DFT results

* zinc-blende GaAs (space group F-43m), As on Ga's site next to C on As's site, charge -1, C3v symmetry, local vibrational mode: the 2nd highest of 2: DFT (r2SCAN) (remark: the cell may be too small) ¹²C→¹³C isotope shift of the harmonic frequency for the defect's C atom -16.6 1/cm
* (2×1)-reconstructed Si$_{0.5}$Ge$_{0.5}$(100) surface with each dimer atom terminated by one hydrogen atom, etch step H(g) → H (on the site's neighbour Si), with none of the surface's bonds parted (the first reaction of H• near the Si-Si back bond of (*Si)2SiH2; once the site has reacted with 1 H2), at a site with one Si that starts bonded to Si at 2.35, Si at 2.36, Si at 2.39 and Ge at 2.41 Å, 1.22 nm² cell: r2SCAN+rVV10 (remark: one random arrangement of the alloy) interatomic distance between the newly bonded Si and H atoms in the product 1.55 Å
* HfBr$_{4}$ adsorbed on the hydroxylated α-Al$_{2}$O$_{3}$ (0001) surface (15.3 bridging OH nm⁻²), coverage 0.73 per nm², intact: ωB97M-V//r2SCAN+rVV10 (remark: not checked against measurements) adsorbate binding energy E$_{b}$ (more negative = stronger binding) -2.97 eV
* fluorinated β-Ga2O3(010), with 11.6 F per nm², ligand transfer F* + Al(CH3)3 → CH3* + AlF(CH3)2, which hands CH3 to a top Ga atom (originally bonded to 3 F and 2 O), 1.37 nm² cell: r2SCAN+rVV10 (remark: the surface is metastable, as it has a lower form) new carbon–gallium bond length in the product 1.92 Å